First-principles data

monoclinic Sr4CaYCu4Ga2O14 (#5); r2SCAN meta-GGA (remark: metallic, and in good metals electrons carry most of the heat); ratio of bulk modulus to shear modulus 2.00; longitudinal wave velocity 6.20 km/s; transverse sound velocity 3.40 km/s; average speed of sound 3.79 km/s; Debye temperature 482 K; minimum lattice contribution to the thermal conductivity 1.3 W m-1 K-1
La3Pd5Si (Imma); r2SCAN meta-GGA (remark: metallic, and in good metals electrons carry most of the heat); ratio of bulk modulus to shear modulus 3.51; longitudinal wave velocity 3.84 km/s; transverse sound velocity 1.74 km/s; average speed of sound 1.97 km/s; Debye temperature 212 K; minimum lattice contribution to the thermal conductivity 0.53 W m-1 K-1
trigonal Ag5MgSbO6 (#163); r2SCAN meta-GGA; ratio of bulk modulus to shear modulus 3.65; longitudinal wave velocity 4.79 km/s; transverse sound velocity 2.15 km/s; average speed of sound 2.42 km/s; Debye temperature 304 K; minimum lattice contribution to the thermal conductivity 0.90 W m-1 K-1
monoclinic Sr3Ga2S6 (#15); r2SCAN meta-GGA; ratio of bulk modulus to shear modulus 1.86; longitudinal wave velocity 4.33 km/s; transverse sound velocity 2.42 km/s; average speed of sound 2.70 km/s; Debye temperature 275 K; minimum lattice contribution to the thermal conductivity 0.60 W m-1 K-1